* SrRuZnP (P4/nmm): HSE average DOS within approximately ±0.4 eV of the Fermi level 0.330 states/eV per atom
* Ba3TaSn2O9 (P4/mmm): rMS-RPBEl average DOS within approximately ±0.4 eV of the Fermi level 0.108 states/eV per atom
* ScRuGa3 (Pm-3m), gallium-site tin (14-fold site), site fraction 1/18: MS-PBEl average DOS within approximately ±0.4 eV of the Fermi level 0.341 states/eV per atom
* MgCd2Sn2Se5 (Cm), neutral selenium vacancy (next to 3 Cd and 3 Mg), cell size N_atoms = 30: GGA-PBEsol (remark: doubtful: it relaxed to a cell whose proportions differ from the given one's by over 8%) average DOS within approximately ±0.4 eV of the Fermi level 0.083 states/eV per atom
* SrPt2Zn3 (P6/mmm): GGA-PBEsol average DOS within approximately ±0.4 eV of the Fermi level 0.371 states/eV per atom
* UIn3 (Pm-3m): HSE average DOS within approximately ±0.4 eV of the Fermi level 0.333 states/eV per atom, largest local magnetic moment (spin contribution) 2.573 Bohr magnetons [observed: ordered moment = 1 μB (AuCu3 type, for U, neutron diffraction or Mössbauer)]
* BaZnGa (P63/mmc), neutral Zn vacancy, 24-atom cell: GGA-PBEsol average DOS within approximately ±0.4 eV of the Fermi level 0.850 states/eV per atom
* FeRhNi2 (P4/mmm), iron-site copper, 25% Cu doping: r²SCAN-L average DOS within approximately ±0.4 eV of the Fermi level 1.006 states/eV per atom, electron spin polarization in an energy window around E_F -20.63 %, total magnetization of the cell 16.27 Bohr magnetons, largest local magnetic moment (spin contribution) 2.912 Bohr magnetons